Relaxed structures from a DFT study of Ru at the Σ5 (001) twist grain boundary in fcc Ir

They can include metastable forms and reference structures, such as a clean host or a free molecule. Learned potentials proposed many of the starting structures, and made any amorphous part.

A periodic cell (Ir139Ru), relaxed in r2SCAN with the first 20 atoms held:
140
Lattice="6.0794 6.0794 0 -6.0794 6.0794 0 -1.2228 -2.4329 27.4378" pbc="T T T"
Ir -0.001 0.001 0.864
Ir -0.001 6.08 0.864
Ir -1.23 2.445 1.172
Ir 1.23 3.635 1.172
Ir -2.444 4.85 1.172
Ir 3.635 4.849 1.172
Ir -3.634 7.31 1.171
Ir 2.445 7.31 1.171
Ir -1.23 8.524 1.172
Ir 1.23 9.714 1.172
Ir -1.815 -0.624 26.271
Ir -0.621 1.839 26.271
Ir -3.026 3.052 26.274
Ir 3.053 3.052 26.274
Ir -5.492 4.243 26.271
Ir 0.587 4.243 26.271
Ir -1.815 5.455 26.271
Ir -0.621 7.919 26.271
Ir -4.259 6.686 26.572
Ir 1.82 6.686 26.572
Ir 0.607 1.81 3.001
Ir -3.039 3.04 3.041
Ir 3.041 3.04 3.041
Ir -0.604 4.267 3.002
Ir -4.265 5.474 3.003
Ir 1.813 5.474 3.002
Ir -1.81 6.686 3.002
Ir 4.268 6.686 3.003
Ir 0.606 7.891 3.002
Ir -0.604 10.348 3.002
Ir 0.002 0 4.943
Ir -1.203 2.434 4.941
Ir 1.206 3.645 4.941
Ir -2.432 4.875 4.94
Ir 3.647 4.875 4.941
Ir 0.002 6.08 4.943
Ir -3.643 7.285 4.941
Ir 2.436 7.284 4.94
Ir -1.203 8.514 4.941
Ir 1.206 9.726 4.941
Ir 0.626 1.822 6.864
Ir -3.038 3.04 6.863
Ir 3.042 3.04 6.864
Ir -0.623 4.259 6.862
Ir -4.258 5.455 6.861
Ir 1.823 5.456 6.864
Ir -1.819 6.703 6.864
Ir 4.262 6.704 6.86
Ir 0.627 7.9 6.86
Ir -0.622 10.337 6.865
Ir 0.002 0 8.782
Ir -1.2 2.433 8.784
Ir 1.215 3.642 8.791
Ir -2.432 4.877 8.784
Ir 3.644 4.866 8.792
Ir 0.002 6.08 8.782
Ir -3.64 7.293 8.792
Ir 2.436 7.282 8.784
Ir -1.21 8.517 8.791
Ir 1.205 9.725 8.784
Ir -1.813 0.601 10.719
Ir 0.622 1.817 10.723
Ir -3.036 3.039 10.681
Ru 3.043 3.039 10.7
Ir -0.598 4.266 10.721
Ir -4.262 5.479 10.719
Ir 1.819 5.46 10.721
Ir -1.815 6.699 10.721
Ir 0.604 7.895 10.721
Ir -0.616 10.343 10.723
Ir -1.226 2.442 12.547
Ir -4.845 3.639 12.547
Ir 1.235 3.635 12.545
Ir -2.441 4.847 12.547
Ir 3.635 4.846 12.544
Ir -3.627 7.312 12.547
Ir 2.449 7.311 12.549
Ir -1.227 8.525 12.545
Ir 0.005 -0.002 12.851
Ir 0.005 6.077 12.85
Ir -3.046 3.039 14.586
Ir 3.034 3.04 14.583
Ir -0.603 1.807 14.888
Ir -5.492 4.27 14.886
Ir 0.591 4.271 14.888
Ir -1.813 5.486 14.883
Ir 4.268 5.482 14.886
Ir -4.28 6.678 14.884
Ir 1.8 6.674 14.882
Ir -0.607 7.886 14.891
Ir -2.44 1.224 16.717
Ir 1.224 2.432 16.716
Ir -1.234 3.647 16.711
Ir -3.654 4.853 16.717
Ir 2.426 4.854 16.719
Ir -2.441 7.304 16.718
Ir 1.225 8.511 16.714
Ir -1.234 9.725 16.713
Ir -0.004 0.001 16.758
Ir -0.005 6.081 16.758
Ir -3.046 3.039 18.65
Ir -1.84 -0.605 18.655
Ir -0.611 1.833 18.654
Ir 3.033 3.039 18.651
Ir -5.479 4.244 18.654
Ir 0.6 4.245 18.655
Ir -1.841 5.475 18.655
Ir -4.251 6.684 18.662
Ir 1.829 6.684 18.662
Ir -0.61 7.912 18.655
Ir -0.004 -0.008 20.586
Ir -2.431 1.225 20.578
Ir -4.875 2.422 20.579
Ir 1.205 2.422 20.579
Ir -1.222 3.655 20.571
Ir -3.653 4.863 20.578
Ir 2.427 4.863 20.578
Ir -0.004 6.072 20.586
Ir -2.43 7.304 20.578
Ir -1.222 9.734 20.571
Ir -1.826 -0.598 22.502
Ir -0.615 1.814 22.502
Ir -3.055 3.043 22.495
Ir 3.024 3.043 22.495
Ir -5.464 4.252 22.502
Ir 0.615 4.252 22.502
Ir -1.826 5.482 22.502
Ir -4.259 6.688 22.507
Ir 1.82 6.688 22.507
Ir -0.615 7.893 22.502
Ir 0.008 0.001 24.444
Ir -2.45 1.215 24.442
Ir -4.865 2.423 24.439
Ir 1.214 2.423 24.44
Ir -1.221 3.645 24.399
Ir -3.651 4.873 24.438
Ir 2.428 4.873 24.438
Ir 0.008 6.08 24.444
Ir -2.449 7.295 24.442
Ir -1.222 9.725 24.399

A periodic cell (Ir139Ru), relaxed in r2SCAN with the first 20 atoms held:
140
Lattice="6.0794 6.0794 0 -6.0794 6.0794 0 -1.2228 -2.4329 27.4378" pbc="T T T"
Ir -0.001 0.001 0.864
Ir -0.001 6.08 0.864
Ir -1.23 2.445 1.172
Ir 1.23 3.635 1.172
Ir -2.444 4.85 1.172
Ir 3.635 4.849 1.172
Ir -3.634 7.31 1.171
Ir 2.445 7.31 1.171
Ir -1.23 8.524 1.172
Ir 1.23 9.714 1.172
Ir -1.815 -0.624 26.271
Ir -0.621 1.839 26.271
Ir -3.026 3.052 26.274
Ir 3.053 3.052 26.274
Ir -5.492 4.243 26.271
Ir 0.587 4.243 26.271
Ir -1.815 5.455 26.271
Ir -0.621 7.919 26.271
Ir -4.259 6.686 26.572
Ir 1.82 6.686 26.572
Ir 0.606 1.81 3.001
Ir -3.039 3.04 3.041
Ir 3.04 3.04 3.041
Ir -0.604 4.268 3.002
Ir -4.266 5.473 3.002
Ir 1.813 5.473 3.002
Ir -1.81 6.686 3.002
Ir 4.269 6.686 3.002
Ir 0.606 7.89 3.001
Ir -0.604 10.348 3.002
Ir 0.002 0 4.942
Ir -1.203 2.434 4.941
Ir 1.206 3.645 4.941
Ir -2.432 4.875 4.94
Ir 3.647 4.875 4.94
Ir 0.002 6.08 4.942
Ir -3.643 7.284 4.94
Ir 2.436 7.284 4.94
Ir -1.203 8.514 4.94
Ir 1.206 9.725 4.941
Ir 0.625 1.821 6.862
Ir -3.038 3.04 6.862
Ir 3.042 3.04 6.863
Ir -0.621 4.258 6.864
Ir -4.256 5.457 6.864
Ir 1.823 5.457 6.863
Ir -1.819 6.702 6.862
Ir 4.26 6.702 6.863
Ir 0.625 7.901 6.863
Ir -0.621 10.338 6.863
Ir 0.002 0 8.783
Ir -1.201 2.433 8.786
Ir 1.207 3.645 8.786
Ir -2.431 4.875 8.786
Ir 3.647 4.875 8.786
Ir 0.002 6.079 8.783
Ir -3.643 7.284 8.786
Ir 2.435 7.283 8.786
Ir -1.202 8.513 8.786
Ir 1.206 9.726 8.786
Ir -1.808 0.608 10.721
Ir 0.61 1.811 10.727
Ir -3.036 3.039 10.682
Ir 3.043 3.039 10.688
Ir -0.605 4.27 10.723
Ir -4.266 5.471 10.721
Ir 1.814 5.472 10.726
Ir -1.809 6.687 10.726
Ir 0.611 7.89 10.722
Ir -0.604 10.349 10.727
Ir -1.226 2.445 12.552
Ir -4.844 3.636 12.552
Ir 1.241 3.635 12.556
Ir -2.444 4.846 12.552
Ir 3.635 4.84 12.556
Ir -3.627 7.318 12.558
Ir 2.451 7.311 12.554
Ir -1.232 8.525 12.555
Ir 0.005 -0.002 12.855
Ir 0.005 6.077 12.855
Ir -3.046 3.04 14.591
Ru 3.033 3.04 14.644
Ir -0.6 1.811 14.891
Ir -5.495 4.267 14.888
Ir 0.592 4.271 14.888
Ir -1.817 5.49 14.884
Ir 4.267 5.481 14.886
Ir -4.28 6.679 14.884
Ir 1.804 6.67 14.883
Ir -0.609 7.887 14.891
Ir -2.44 1.223 16.719
Ir 1.232 2.434 16.707
Ir -1.233 3.647 16.713
Ir 2.427 4.846 16.709
Ir -3.655 4.855 16.719
Ir -2.442 7.312 16.709
Ir 1.223 8.511 16.716
Ir -1.242 9.724 16.703
Ir -0.005 0.001 16.761
Ir -0.005 6.081 16.76
Ir -1.842 -0.605 18.655
Ir -0.614 1.832 18.658
Ir -3.047 3.039 18.651
Ir 3.033 3.039 18.652
Ir -5.476 4.246 18.658
Ir 0.6 4.245 18.655
Ir -1.84 5.472 18.658
Ir -4.25 6.684 18.662
Ir 1.828 6.687 18.666
Ir -0.611 7.913 18.655
Ir -0.004 -0.008 20.585
Ir -2.433 1.223 20.58
Ir -4.877 2.425 20.581
Ir 1.205 2.422 20.579
Ir -1.221 3.653 20.573
Ir -3.651 4.865 20.58
Ir 2.426 4.863 20.578
Ir -0.004 6.072 20.585
Ir -2.43 7.305 20.578
Ir -1.223 9.735 20.571
Ir -1.826 -0.598 22.502
Ir -0.615 1.815 22.502
Ir -3.055 3.043 22.496
Ir 3.024 3.043 22.495
Ir -5.465 4.251 22.502
Ir 0.615 4.252 22.502
Ir -1.827 5.482 22.502
Ir -4.26 6.688 22.507
Ir 1.821 6.688 22.507
Ir -0.615 7.893 22.503
Ir 0.007 0.001 24.444
Ir -2.449 1.215 24.442
Ir -4.865 2.423 24.44
Ir 1.214 2.422 24.44
Ir -1.221 3.646 24.399
Ir -3.651 4.873 24.439
Ir 2.428 4.873 24.438
Ir 0.007 6.08 24.444
Ir -2.449 7.295 24.442
Ir -1.222 9.725 24.399

A periodic cell (Ir139Ru), relaxed in r2SCAN with the first 20 atoms held:
140
Lattice="6.0794 6.0794 0 -6.0794 6.0794 0 -1.2228 -2.4329 27.4378" pbc="T T T"
Ir -0.001 0.001 0.864
Ir -0.001 6.08 0.864
Ir -1.23 2.445 1.172
Ir 1.23 3.635 1.172
Ir -2.444 4.85 1.172
Ir 3.635 4.849 1.172
Ir -3.634 7.31 1.171
Ir 2.445 7.31 1.171
Ir -1.23 8.524 1.172
Ir 1.23 9.714 1.172
Ir -1.815 -0.624 26.271
Ir -0.621 1.839 26.271
Ir -3.026 3.052 26.274
Ir 3.053 3.052 26.274
Ir -5.492 4.243 26.271
Ir 0.587 4.243 26.271
Ir -1.815 5.455 26.271
Ir -0.621 7.919 26.271
Ir -4.259 6.686 26.572
Ir 1.82 6.686 26.572
Ir 0.607 1.811 3.001
Ir -3.039 3.04 3.041
Ir 3.041 3.04 3.041
Ir -0.604 4.268 3.002
Ir -4.266 5.473 3.003
Ir 1.813 5.473 3.003
Ir -1.81 6.686 3.002
Ir 4.269 6.686 3.002
Ir 0.607 7.89 3.001
Ir -0.604 10.348 3.002
Ir 0.002 0 4.943
Ir -1.202 2.435 4.941
Ir 1.206 3.645 4.941
Ir -2.432 4.875 4.941
Ir 3.648 4.875 4.94
Ir 0.002 6.08 4.943
Ir -3.643 7.284 4.941
Ir 2.437 7.284 4.941
Ir -1.202 8.514 4.941
Ir 1.207 9.725 4.941
Ir 0.626 1.821 6.863
Ir -3.037 3.04 6.864
Ir 3.042 3.04 6.864
Ir -0.62 4.258 6.864
Ir -4.256 5.457 6.864
Ir 1.824 5.457 6.864
Ir -1.818 6.702 6.863
Ir 4.261 6.702 6.863
Ir 0.626 7.901 6.863
Ir -0.62 10.338 6.864
Ir 0.003 0 8.784
Ir -1.201 2.434 8.787
Ir 1.208 3.646 8.787
Ir -2.431 4.875 8.786
Ir 3.648 4.875 8.787
Ir 0.003 6.079 8.784
Ir -3.643 7.284 8.787
Ir 2.437 7.284 8.787
Ir -1.201 8.513 8.786
Ir 1.208 9.724 8.786
Ir -1.808 0.606 10.725
Ir 0.61 1.811 10.727
Ir -3.034 3.039 10.686
Ir 3.045 3.038 10.685
Ir -0.602 4.269 10.727
Ir -4.265 5.473 10.725
Ir 1.815 5.473 10.724
Ir -1.807 6.685 10.724
Ir 0.61 7.891 10.725
Ir -0.602 10.348 10.726
Ir -1.226 2.445 12.556
Ir -4.843 3.637 12.555
Ir 1.237 3.635 12.555
Ir -2.442 4.847 12.556
Ir 3.637 4.845 12.555
Ir -3.625 7.309 12.557
Ir 2.452 7.311 12.556
Ir -1.224 8.524 12.555
Ir 0.006 -0.001 12.857
Ir 0.01 6.078 12.853
Ir -3.05 3.05 14.608
Ir 3.033 3.038 14.594
Ir -0.606 1.807 14.896
Ir -5.488 4.274 14.894
Ir 0.585 4.27 14.892
Ir -1.821 5.484 14.896
Ir 4.265 5.488 14.89
Ir -4.281 6.673 14.893
Ir 1.795 6.675 14.887
Ir -0.607 7.885 14.895
Ir -2.446 1.231 16.72
Ir 1.228 2.428 16.718
Ir -1.25 3.651 16.713
Ru -3.663 4.856 16.707
Ir 2.423 4.854 16.721
Ir -2.444 7.293 16.722
Ir 1.227 8.523 16.716
Ir -1.23 9.73 16.715
Ir 0.006 -0.003 16.762
Ir -0.013 6.076 16.761
Ir -3.05 3.047 18.646
Ir -1.843 -0.603 18.655
Ir -0.612 1.833 18.654
Ir 3.032 3.038 18.652
Ir -5.473 4.247 18.652
Ir 0.597 4.243 18.655
Ir -1.848 5.472 18.653
Ir -4.248 6.674 18.656
Ir 1.826 6.685 18.662
Ir -0.611 7.914 18.655
Ir -0.003 -0.008 20.584
Ir -2.43 1.223 20.581
Ir -4.875 2.424 20.578
Ir 1.201 2.426 20.582
Ir -1.224 3.655 20.57
Ir -3.653 4.863 20.578
Ir 2.426 4.864 20.578
Ir -0.002 6.073 20.589
Ir -2.433 7.303 20.576
Ir -1.226 9.733 20.573
Ir -1.827 -0.597 22.502
Ir -0.616 1.814 22.502
Ir -3.056 3.043 22.495
Ir 3.024 3.043 22.495
Ir -5.465 4.252 22.501
Ir 0.614 4.252 22.503
Ir -1.827 5.482 22.501
Ir -4.26 6.688 22.506
Ir 1.819 6.688 22.506
Ir -0.616 7.894 22.502
Ir 0.007 0.001 24.444
Ir -2.451 1.215 24.442
Ir -4.866 2.423 24.439
Ir 1.214 2.423 24.439
Ir -1.222 3.645 24.399
Ir -3.652 4.873 24.439
Ir 2.428 4.873 24.439
Ir 0.007 6.08 24.443
Ir -2.45 7.295 24.442
Ir -1.222 9.726 24.398

A periodic cell (Ir139Ru), relaxed in r2SCAN with the first 20 atoms held:
140
Lattice="6.0794 6.0794 0 -6.0794 6.0794 0 -1.2228 -2.4329 27.4378" pbc="T T T"
Ir -0.001 0.001 0.864
Ir -0.001 6.08 0.864
Ir -1.23 2.445 1.172
Ir 1.23 3.635 1.172
Ir -2.444 4.85 1.172
Ir 3.635 4.849 1.172
Ir -3.634 7.31 1.171
Ir 2.445 7.31 1.171
Ir -1.23 8.524 1.172
Ir 1.23 9.714 1.172
Ir -1.815 -0.624 26.271
Ir -0.621 1.839 26.271
Ir -3.026 3.052 26.274
Ir 3.053 3.052 26.274
Ir -5.492 4.243 26.271
Ir 0.587 4.243 26.271
Ir -1.815 5.455 26.271
Ir -0.621 7.919 26.271
Ir -4.259 6.686 26.572
Ir 1.82 6.686 26.572
Ir 0.606 1.81 3.001
Ir -3.038 3.041 3.042
Ir 3.041 3.04 3.041
Ir -0.604 4.269 3.002
Ir -4.266 5.474 3.003
Ir 1.813 5.474 3.003
Ir -1.81 6.686 3.002
Ir 4.269 6.686 3.002
Ir 0.606 7.89 3.001
Ir -0.605 10.348 3.002
Ir 0.002 0.001 4.943
Ir -1.203 2.435 4.94
Ir 1.206 3.646 4.941
Ir -2.433 4.876 4.941
Ir 3.646 4.876 4.941
Ir 0.001 6.08 4.943
Ir -3.643 7.285 4.941
Ir 2.436 7.286 4.941
Ir -1.203 8.514 4.941
Ir 1.205 9.726 4.941
Ir 0.621 1.825 6.86
Ir -3.039 3.038 6.86
Ir 3.042 3.04 6.865
Ir -0.621 4.26 6.865
Ir -4.255 5.459 6.866
Ir 1.825 5.457 6.861
Ir -1.819 6.702 6.864
Ir 4.26 6.702 6.863
Ir 0.624 7.901 6.864
Ir -0.619 10.341 6.862
Ir 0.004 0.001 8.783
Ir -1.2 2.437 8.786
Ir 1.207 3.646 8.787
Ir -2.43 4.883 8.789
Ir 3.646 4.877 8.786
Ir -0.005 6.084 8.788
Ir -3.634 7.282 8.793
Ir 2.435 7.287 8.787
Ir -1.204 8.508 8.789
Ir 1.206 9.725 8.786
Ir -1.809 0.608 10.722
Ir 0.612 1.808 10.723
Ir -3.031 3.048 10.682
Ir 3.048 3.029 10.681
Ir -0.607 4.285 10.724
Ir -4.255 5.478 10.72
Ir 1.807 5.48 10.722
Ru -1.812 6.694 10.736
Ir 0.596 7.888 10.725
Ir -0.607 10.345 10.723
Ir -1.225 2.449 12.55
Ir -4.843 3.639 12.549
Ir 1.236 3.638 12.548
Ir 3.632 4.848 12.548
Ir -2.442 4.855 12.542
Ir -3.626 7.312 12.547
Ir -1.229 8.522 12.548
Ir 2.451 7.316 12.552
Ir 0.007 -0.001 12.849
Ir -0.004 6.082 12.835
Ir -3.047 3.034 14.591
Ir 3.033 3.039 14.586
Ir -0.604 1.805 14.889
Ir -5.491 4.269 14.886
Ir 0.588 4.27 14.886
Ir -1.813 5.483 14.882
Ir 4.268 5.483 14.883
Ir -4.278 6.672 14.882
Ir 1.8 6.674 14.883
Ir -0.605 7.885 14.888
Ir -2.44 1.222 16.717
Ir 1.224 2.43 16.714
Ir -1.234 3.645 16.711
Ir -3.654 4.852 16.718
Ir 2.425 4.852 16.717
Ir -2.44 7.302 16.717
Ir 1.223 8.509 16.716
Ir -1.234 9.724 16.712
Ir -0.004 -0.001 16.758
Ir -0.005 6.079 16.757
Ir -3.047 3.038 18.65
Ir 3.033 3.038 18.65
Ir -1.841 -0.606 18.654
Ir -0.611 1.832 18.654
Ir -5.479 4.244 18.655
Ir 0.601 4.243 18.654
Ir -1.841 5.474 18.655
Ir -4.251 6.683 18.662
Ir 1.829 6.683 18.662
Ir -0.611 7.911 18.654
Ir -0.004 -0.009 20.585
Ir -2.431 1.224 20.578
Ir -4.875 2.421 20.579
Ir 1.204 2.421 20.578
Ir -1.222 3.654 20.571
Ir -3.653 4.862 20.578
Ir 2.427 4.862 20.578
Ir -0.004 6.071 20.585
Ir -2.431 7.303 20.578
Ir -1.222 9.733 20.571
Ir -1.826 -0.598 22.502
Ir -0.615 1.813 22.502
Ir -3.055 3.042 22.495
Ir 3.024 3.042 22.495
Ir -5.465 4.251 22.502
Ir 0.615 4.251 22.502
Ir -1.827 5.481 22.502
Ir -4.259 6.687 22.507
Ir 1.82 6.687 22.507
Ir -0.615 7.893 22.502
Ir 0.007 0.001 24.444
Ir -2.449 1.215 24.442
Ir -4.865 2.422 24.439
Ir 1.214 2.422 24.439
Ir -1.221 3.645 24.399
Ir -3.651 4.872 24.438
Ir 2.428 4.872 24.438
Ir 0.007 6.08 24.444
Ir -2.45 7.294 24.442
Ir -1.222 9.725 24.399

A periodic cell (Ir139Ru), relaxed in r2SCAN with the first 20 atoms held:
140
Lattice="6.0794 6.0794 0 -6.0794 6.0794 0 -1.2228 -2.4329 27.4378" pbc="T T T"
Ir -0.001 0.001 0.864
Ir -0.001 6.08 0.864
Ir -1.23 2.445 1.172
Ir 1.23 3.635 1.172
Ir -2.444 4.85 1.172
Ir 3.635 4.849 1.172
Ir -3.634 7.31 1.171
Ir 2.445 7.31 1.171
Ir -1.23 8.524 1.172
Ir 1.23 9.714 1.172
Ir -1.815 -0.624 26.271
Ir -0.621 1.839 26.271
Ir -3.026 3.052 26.274
Ir 3.053 3.052 26.274
Ir -5.492 4.243 26.271
Ir 0.587 4.243 26.271
Ir -1.815 5.455 26.271
Ir -0.621 7.919 26.271
Ir -4.259 6.686 26.572
Ir 1.82 6.686 26.572
Ir 0.606 1.811 3.001
Ir -3.039 3.04 3.041
Ir 3.04 3.04 3.041
Ir -0.604 4.269 3.002
Ir -4.266 5.473 3.002
Ir 1.813 5.473 3.003
Ir -1.81 6.686 3.002
Ir 4.269 6.686 3.002
Ir 0.607 7.89 3.001
Ir -0.604 10.348 3.002
Ir 0.002 0 4.943
Ir -1.203 2.435 4.941
Ir 1.206 3.646 4.941
Ir -2.433 4.875 4.94
Ir 3.647 4.875 4.94
Ir 0.002 6.08 4.943
Ir -3.643 7.284 4.94
Ir 2.436 7.284 4.94
Ir -1.203 8.514 4.941
Ir 1.206 9.725 4.941
Ir 0.625 1.822 6.863
Ir -3.038 3.04 6.863
Ir 3.042 3.04 6.863
Ir -0.621 4.259 6.864
Ir -4.257 5.457 6.864
Ir 1.823 5.457 6.864
Ir -1.819 6.702 6.863
Ir 4.26 6.702 6.863
Ir 0.625 7.901 6.863
Ir -0.621 10.338 6.864
Ir 0.002 0 8.784
Ir -1.202 2.434 8.786
Ir 1.206 3.645 8.787
Ir -2.433 4.875 8.786
Ir 3.647 4.875 8.786
Ir 0.002 6.08 8.784
Ir -3.643 7.284 8.786
Ir 2.436 7.283 8.787
Ir -1.202 8.513 8.786
Ir 1.207 9.724 8.786
Ir -1.809 0.605 10.723
Ir 0.608 1.811 10.725
Ir -3.036 3.039 10.685
Ir 3.043 3.039 10.686
Ir -0.603 4.27 10.727
Ir -4.266 5.475 10.723
Ir 1.813 5.474 10.725
Ir -1.809 6.686 10.726
Ir 0.608 7.891 10.727
Ir -0.602 10.349 10.725
Ir -1.227 2.442 12.553
Ir -4.844 3.639 12.553
Ir 1.234 3.635 12.556
Ir -2.445 4.847 12.555
Ir 3.638 4.846 12.553
Ir -3.631 7.312 12.555
Ir 2.452 7.311 12.558
Ir -1.226 8.526 12.556
Ir 0.005 -0.002 12.861
Ir 0.005 6.078 12.856
Ir -3.046 3.039 14.592
Ir 3.033 3.04 14.593
Ir -0.604 1.807 14.899
Ir -5.492 4.271 14.896
Ir 0.591 4.27 14.894
Ir -1.814 5.482 14.892
Ir 4.267 5.486 14.894
Ir -4.281 6.674 14.893
Ir 1.799 6.678 14.89
Ir -0.607 7.887 14.897
Ru -0.005 0.002 16.743
Ir -2.428 1.219 16.721
Ir 1.218 2.419 16.718
Ir -1.23 3.642 16.717
Ir -3.669 4.86 16.721
Ir 2.429 4.858 16.723
Ir -2.446 7.3 16.722
Ir 1.219 8.516 16.72
Ir -1.229 9.739 16.715
Ir -0.005 6.081 16.762
Ir -1.833 -0.602 18.65
Ir -0.608 1.824 18.649
Ir -5.483 4.254 18.649
Ir -3.047 3.039 18.652
Ir 3.032 3.039 18.652
Ir 0.6 4.243 18.657
Ir -1.843 5.474 18.657
Ir -4.26 6.681 18.657
Ir 1.83 6.685 18.664
Ir -0.612 7.915 18.657
Ir -0.004 -0.008 20.585
Ir -2.43 1.224 20.577
Ir -4.875 2.421 20.581
Ir 1.204 2.421 20.578
Ir -1.224 3.657 20.574
Ir -3.654 4.864 20.578
Ir 2.425 4.862 20.581
Ir -0.004 6.072 20.586
Ir -2.429 7.305 20.581
Ir -1.222 9.735 20.57
Ir -1.827 -0.598 22.502
Ir -0.615 1.814 22.502
Ir -3.056 3.043 22.495
Ir 3.024 3.043 22.495
Ir -5.465 4.252 22.501
Ir 0.615 4.252 22.502
Ir -1.827 5.481 22.502
Ir -4.26 6.688 22.506
Ir 1.82 6.688 22.507
Ir -0.616 7.893 22.502
Ir 0.007 0.001 24.444
Ir -2.45 1.215 24.442
Ir -4.866 2.423 24.439
Ir 1.214 2.423 24.44
Ir -1.221 3.645 24.399
Ir -3.651 4.873 24.438
Ir 2.428 4.874 24.438
Ir 0.007 6.081 24.445
Ir -2.45 7.294 24.442
Ir -1.222 9.725 24.399

A periodic cell (Ir139Ru), relaxed in r2SCAN with the first 20 atoms held:
140
Lattice="6.0794 6.0794 0 -6.0794 6.0794 0 -1.2228 -2.4329 27.4378" pbc="T T T"
Ir -0.001 0.001 0.864
Ir -0.001 6.08 0.864
Ir -1.23 2.445 1.172
Ir 1.23 3.635 1.172
Ir -2.444 4.85 1.172
Ir 3.635 4.849 1.172
Ir -3.634 7.31 1.171
Ir 2.445 7.31 1.171
Ir -1.23 8.524 1.172
Ir 1.23 9.714 1.172
Ir -1.815 -0.624 26.271
Ir -0.621 1.839 26.271
Ir -3.026 3.052 26.274
Ir 3.053 3.052 26.274
Ir -5.492 4.243 26.271
Ir 0.587 4.243 26.271
Ir -1.815 5.455 26.271
Ir -0.621 7.919 26.271
Ir -4.259 6.686 26.572
Ir 1.82 6.686 26.572
Ir 0.607 1.809 3.001
Ir -3.039 3.039 3.041
Ir 3.041 3.039 3.041
Ir -0.604 4.267 3.002
Ir -4.266 5.472 3.003
Ir 1.814 5.472 3.003
Ir -1.81 6.685 3.002
Ir 4.27 6.685 3.002
Ir 0.607 7.889 3.001
Ir -0.604 10.347 3.002
Ir 0.003 -0.002 4.943
Ir -1.202 2.432 4.941
Ir 1.207 3.643 4.941
Ir -2.432 4.873 4.94
Ir 3.648 4.873 4.941
Ir 0.002 6.077 4.943
Ir -3.642 7.282 4.941
Ir 2.437 7.282 4.941
Ir -1.202 8.512 4.941
Ir 1.207 9.722 4.941
Ir 0.626 1.818 6.863
Ir -3.036 3.036 6.864
Ir 3.043 3.037 6.864
Ir -0.62 4.255 6.864
Ir -4.255 5.454 6.864
Ir 1.824 5.454 6.864
Ir -1.818 6.699 6.863
Ir 4.262 6.698 6.863
Ir 0.626 7.896 6.864
Ir -0.619 10.334 6.865
Ir 0.004 -0.004 8.784
Ir -1.2 2.43 8.787
Ir 1.208 3.641 8.787
Ir -2.431 4.87 8.786
Ir 3.648 4.871 8.787
Ir 0.004 6.074 8.785
Ir -3.642 7.279 8.786
Ir 2.438 7.279 8.787
Ir -1.2 8.508 8.786
Ir 1.209 9.72 8.787
Ir -1.804 0.601 10.727
Ir 0.608 1.807 10.726
Ir -3.033 3.033 10.687
Ir 3.043 3.033 10.685
Ir -0.601 4.263 10.727
Ir -4.263 5.467 10.723
Ir 1.815 5.468 10.726
Ir -1.808 6.68 10.725
Ir 0.611 7.885 10.727
Ir -0.601 10.342 10.723
Ir -1.219 2.43 12.572
Ir -4.841 3.631 12.555
Ir 1.234 3.628 12.559
Ir -2.441 4.84 12.554
Ir 3.639 4.839 12.552
Ir -3.629 7.304 12.555
Ir 2.457 7.306 12.557
Ir -1.226 8.52 12.553
Ir 0.004 -0.008 12.852
Ir 0.008 6.075 12.853
Ir -3.038 3.038 14.598
Ir 3.025 3.037 14.593
Ru -0.61 1.815 14.903
Ir -5.497 4.279 14.886
Ir 0.588 4.278 14.891
Ir -1.811 5.487 14.884
Ir 4.268 5.495 14.884
Ir -4.289 6.68 14.885
Ir 1.799 6.683 14.887
Ir -0.605 7.891 14.893
Ir -0.01 0.015 16.749
Ir -2.429 1.238 16.698
Ir 1.213 2.433 16.7
Ir -1.234 3.646 16.703
Ir -3.657 4.859 16.72
Ir 2.424 4.86 16.721
Ir -2.445 7.309 16.718
Ir 1.224 8.516 16.718
Ir -1.236 9.732 16.714
Ir -0.006 6.084 16.762
Ir -3.047 3.042 18.649
Ir -1.842 -0.599 18.653
Ir -0.612 1.838 18.653
Ir 3.034 3.045 18.654
Ir -5.479 4.247 18.657
Ir 0.599 4.248 18.654
Ir -1.844 5.483 18.659
Ir -4.253 6.689 18.661
Ir 1.824 6.686 18.667
Ir -0.612 7.918 18.655
Ir -0.005 -0.003 20.584
Ir -2.432 1.228 20.577
Ir -4.875 2.426 20.579
Ir 1.203 2.426 20.577
Ir -1.223 3.657 20.57
Ir -3.654 4.867 20.577
Ir 2.426 4.867 20.577
Ir -0.007 6.074 20.587
Ir -2.434 7.308 20.579
Ir -1.223 9.738 20.572
Ir -1.828 -0.595 22.502
Ir -0.616 1.816 22.502
Ir -3.056 3.046 22.495
Ir 3.023 3.044 22.494
Ir -5.467 4.255 22.501
Ir 0.615 4.254 22.502
Ir -1.826 5.484 22.501
Ir -4.26 6.689 22.507
Ir 1.82 6.691 22.506
Ir -0.616 7.896 22.502
Ir 0.007 0.002 24.444
Ir -2.45 1.216 24.442
Ir -4.866 2.425 24.439
Ir 1.214 2.424 24.439
Ir -1.222 3.646 24.399
Ir -3.651 4.874 24.439
Ir 2.428 4.874 24.439
Ir 0.007 6.082 24.444
Ir -2.45 7.295 24.442
Ir -1.222 9.726 24.399
